Calculated properties

We ran scalar-relativistic r²SCAN on an isolated system of one neutral sulfur atom and one neutral technetium atom (head-on impact, CM-frame energies, lowest electronic state obtained) (remark: not checked against measurements; r2SCAN's free Tc atom has a configuration that isn't the lowest in CCSD(T)) and found that its distance of closest approach (at 1 eV) is 1.633 Å, its distance of closest approach (at 3 eV) is 1.576 Å, its distance of closest approach (at 10 eV) is 1.441 Å, its distance of closest approach (at 30 eV) is 1.256 Å and its distance of closest approach (at 100 eV) is 1.010 Å.

We ran scalar-relativistic MP2 on an isolated system of one neutral argon atom and one neutral germanium atom (head-on impact, CM-frame energies, lowest electronic state obtained) (remark: not checked against measurements) and found that its distance of closest approach (at 1000 eV) is 0.519 Å.

When an isolated system of one neutral sulfur atom and one neutral xenon atom (head-on impact, CM-frame energies, lowest electronic state obtained) is calculated with scalar-relativistic CCSD(T) (remark: not checked against measurements), the distance of closest approach (at 1 eV) is 2.234 Å, the distance of closest approach (at 3 eV) is 1.957 Å, the distance of closest approach (at 10 eV) is 1.695 Å, the distance of closest approach (at 30 eV) is 1.441 Å, the distance of closest approach (at 100 eV) is 1.137 Å and the distance of closest approach (at 300 eV) is 0.845 Å.

When the isolated neutral Sc–Sc diatomic system (head-on impact, CM-frame energies, lowest electronic state obtained) is calculated with scalar-relativistic PBE0 (remark: not checked against measurements), the distance of closest approach (at 1 eV) is 1.841 Å, the distance of closest approach (at 3 eV) is 1.686 Å, the distance of closest approach (at 10 eV) is 1.471 Å, the distance of closest approach (at 30 eV) is 1.227 Å, the distance of closest approach (at 100 eV) is 0.940 Å and the distance of closest approach (at 300 eV) is 0.711 Å.

When an isolated system of one neutral titanium atom and one neutral rubidium atom (head-on impact, CM-frame energies, lowest electronic state obtained) is calculated with scalar-relativistic Hartree-Fock (remark: not checked against measurements), the distance of closest approach (at 3 eV) is 2.265 Å, the distance of closest approach (at 10 eV) is 1.774 Å, the distance of closest approach (at 30 eV) is 1.429 Å, the distance of closest approach (at 100 eV) is 1.083 Å, the distance of closest approach (at 300 eV) is 0.818 Å and the distance of closest approach (at 1000 eV) is 0.561 Å.

When an isolated system of one neutral sodium atom and one neutral bismuth atom (head-on impact, CM-frame energies, lowest electronic state obtained) is calculated with scalar-relativistic PBE0 (remark: not checked against measurements), the distance of closest approach (at 300 eV) is 0.798 Å, the distance of closest approach (at 1000 eV) is 0.556 Å and the distance of closest approach (at 3000 eV) is 0.3828 Å.

When an isolated pair of neutral O and Tc atoms (lowest electronic state found, head-on collision, by centre-of-mass energy) is calculated with scalar-relativistic PBE0 (remark: not checked against measurements), the distance of closest approach (at 1000 eV) is 0.4395 Å and the distance of closest approach (at 3000 eV) is 0.2871 Å.

We ran scalar-relativistic MP2 on an isolated system of one neutral sodium atom and one neutral argon atom (head-on impact, CM-frame energies, lowest electronic state obtained) (remark: not checked against measurements) and found that its distance of closest approach (at 1000 eV) is 0.3935 Å and its distance of closest approach (at 3000 eV) is 0.2386 Å.

We ran scalar-relativistic ωB97M-V on an isolated system of one neutral zinc atom and one neutral indium atom (head-on impact, CM-frame energies, lowest electronic state obtained) (remark: not checked against measurements) and found that its distance of closest approach (at 1 eV) is 2.175 Å, its distance of closest approach (at 3 eV) is 1.947 Å, its distance of closest approach (at 10 eV) is 1.657 Å, its distance of closest approach (at 30 eV) is 1.389 Å, its distance of closest approach (at 100 eV) is 1.114 Å and its distance of closest approach (at 300 eV) is 0.874 Å.

We ran scalar-relativistic MP2 on an isolated system of one neutral strontium atom and one neutral tellurium atom (head-on impact, CM-frame energies, lowest electronic state obtained) (remark: not checked against measurements) and found that its distance of closest approach (at 1 eV) is 2.185 Å, its distance of closest approach (at 3 eV) is 2.082 Å, its distance of closest approach (at 10 eV) is 1.871 Å, its distance of closest approach (at 30 eV) is 1.579 Å, its distance of closest approach (at 100 eV) is 1.247 Å and its distance of closest approach (at 300 eV) is 0.956 Å.

When the isolated neutral Zr–Zr diatomic system (head-on impact, CM-frame energies, lowest electronic state obtained) is calculated with scalar-relativistic ωB97M-V (remark: not checked against measurements), the distance of closest approach (at 1000 eV) is 0.652 Å and the distance of closest approach (at 3000 eV) is 0.466 Å.

When an isolated system of one neutral potassium atom and one neutral strontium atom (head-on impact, CM-frame energies, lowest electronic state obtained) is calculated with scalar-relativistic CCSD(T) (remark: not checked against measurements), the distance of closest approach (at 1 eV) is 3.004 Å, the distance of closest approach (at 3 eV) is 2.399 Å, the distance of closest approach (at 10 eV) is 1.861 Å, the distance of closest approach (at 30 eV) is 1.475 Å, the distance of closest approach (at 100 eV) is 1.104 Å and the distance of closest approach (at 300 eV) is 0.818 Å.

When an isolated pair of neutral Li and Hg atoms (lowest electronic state found, head-on collision, by centre-of-mass energy) is calculated with scalar-relativistic LDA (remark: not checked against measurements), the distance of closest approach (at 1 eV) is 1.919 Å, the distance of closest approach (at 3 eV) is 1.666 Å, the distance of closest approach (at 10 eV) is 1.339 Å, the distance of closest approach (at 30 eV) is 1.055 Å, the distance of closest approach (at 100 eV) is 0.775 Å and the distance of closest approach (at 300 eV) is 0.552 Å.

We ran scalar-relativistic Hartree-Fock on an isolated system of one neutral carbon atom and one neutral hafnium atom (head-on impact, CM-frame energies, lowest electronic state obtained) (remark: not checked against measurements) and found that its distance of closest approach (at 300 eV) is 0.637 Å, its distance of closest approach (at 1000 eV) is 0.4355 Å and its distance of closest approach (at 3000 eV) is 0.2888 Å.

When an isolated system of one neutral helium atom and one neutral oxygen atom (head-on impact, CM-frame energies, lowest electronic state obtained) is calculated with scalar-relativistic Hartree-Fock (remark: not checked against measurements), the distance of closest approach (at 1 eV) is 1.568 Å, the distance of closest approach (at 3 eV) is 1.280 Å, the distance of closest approach (at 10 eV) is 0.713 Å, the distance of closest approach (at 30 eV) is 0.533 Å, the distance of closest approach (at 100 eV) is 0.3724 Å and the distance of closest approach (at 300 eV) is 0.241 Å.

We ran scalar-relativistic MP2 on an isolated system of one neutral cobalt atom and one neutral thallium atom (head-on impact, CM-frame energies, lowest electronic state obtained) (remark: not checked against measurements; lacks spin-orbit coupling, which matters here; less sure, as one determinant describes the pair poorly; far from CCSD(T), as second order isn't enough) and found that its distance of closest approach (at 30 eV) is 1.409 Å.

We ran scalar-relativistic ωB97M-V on an isolated system of one neutral molybdenum atom and one neutral iodine atom (head-on impact, CM-frame energies, lowest electronic state obtained) (remark: not checked against measurements) and found that its distance of closest approach (at 1000 eV) is 0.710 Å and its distance of closest approach (at 3000 eV) is 0.509 Å.

When an isolated system of one neutral magnesium atom and one neutral niobium atom (head-on impact, CM-frame energies, lowest electronic state obtained) is calculated with scalar-relativistic PBE0 (remark: not checked against measurements), the distance of closest approach (at 1 eV) is 2.124 Å, the distance of closest approach (at 3 eV) is 1.908 Å, the distance of closest approach (at 10 eV) is 1.600 Å, the distance of closest approach (at 30 eV) is 1.299 Å, the distance of closest approach (at 100 eV) is 0.992 Å and the distance of closest approach (at 300 eV) is 0.719 Å.

We ran scalar-relativistic CCSD(T) on an isolated system of one neutral fluorine atom and one neutral copper atom (head-on impact, CM-frame energies, lowest electronic state obtained) (remark: not checked against measurements) and found that its distance of closest approach (at 1 eV) is 1.309 Å, its distance of closest approach (at 3 eV) is 1.261 Å, its distance of closest approach (at 10 eV) is 1.154 Å, its distance of closest approach (at 30 eV) is 1.000 Å, its distance of closest approach (at 100 eV) is 0.783 Å and its distance of closest approach (at 300 eV) is 0.579 Å.

When an isolated system of one neutral hydrogen atom and one neutral silver atom (head-on impact, CM-frame energies, lowest electronic state obtained) is calculated with scalar-relativistic r²SCAN (remark: not checked against measurements), the distance of closest approach (at 1 eV) is 1.114 Å, the distance of closest approach (at 3 eV) is 1.036 Å, the distance of closest approach (at 10 eV) is 0.885 Å, the distance of closest approach (at 30 eV) is 0.705 Å, the distance of closest approach (at 100 eV) is 0.508 Å and the distance of closest approach (at 300 eV) is 0.3465 Å.

When an isolated pair of neutral Mn and Lu atoms (lowest electronic state found, head-on collision, by centre-of-mass energy) is calculated with scalar-relativistic Hartree-Fock (remark: not checked against measurements), the distance of closest approach (at 3 eV) is 2.095 Å, the distance of closest approach (at 10 eV) is 1.681 Å, the distance of closest approach (at 30 eV) is 1.353 Å, the distance of closest approach (at 100 eV) is 1.055 Å, the distance of closest approach (at 300 eV) is 0.835 Å and the distance of closest approach (at 1000 eV) is 0.625 Å.

We ran scalar-relativistic PBE0 on the isolated neutral Mn–Mn diatomic system (head-on impact, CM-frame energies, lowest electronic state obtained) (remark: not checked against measurements) and found that its distance of closest approach (at 1000 eV) is 0.510 Å and its distance of closest approach (at 3000 eV) is 0.350 Å.

When an isolated system of one neutral gallium atom and one neutral xenon atom (head-on impact, CM-frame energies, lowest electronic state obtained) is calculated with scalar-relativistic r²SCAN (remark: not checked against measurements), the distance of closest approach (at 1000 eV) is 0.656 Å and the distance of closest approach (at 3000 eV) is 0.4655 Å.

We ran scalar-relativistic ωB97M-V on an isolated system of one neutral nitrogen atom and one neutral vanadium atom (head-on impact, CM-frame energies, lowest electronic state obtained) (remark: not checked against measurements) and found that its distance of closest approach (at 1000 eV) is 0.3473 Å and its distance of closest approach (at 3000 eV) is 0.2142 Å.